crystal  space group  theory  remark  result
YScInN₃  No. 156  GGA-PBEsol  without LO-TO splitting  highest zone-center phonon 587 cm-1
GeSiC₂  No. 115  GGA-PBEsol  -  volume 11.1 Å³/atom